Within PBEsol+SOC, L12 Pt3Sn ((001) biaxial strain, ε = +1%) is found to have a computed band gap of 0.0 eV. AgCu2Sn in Ama2 was studied in DFT-HSE06, where its computed band gap equals 0.0 eV. AlB2N3 in Imm2 (-1.5% uniaxial strain along [010]) was studied in DFT-PBEsol, where its computed band gap equals 2.9 eV. Ca2GaIn3Te8 in Pm, #6 was studied in DFT-HSE06, where its computed band gap equals 1.4 eV. Within DFT-HSE06, Ru2SiP in P4/mmm is found to have a computed band gap of 0.0 eV. AgGeInSTe3 in P1, #1 was studied in evGW0@r2SCAN, where its computed band gap equals 1.6 eV. Within DFT-HSE06, AgInMnTe3 in P1, #1 (ε_biax = +3% in the (100) plane, all other strains zero) is found to have a computed band gap of 1.1 eV. IrNb in P2/m, #10 was studied in DFT-HSE06, where its computed band gap equals 0.0 eV. Experimentally, IrNb (phase not stated) has a band gap of 0 eV (a metal, no gap).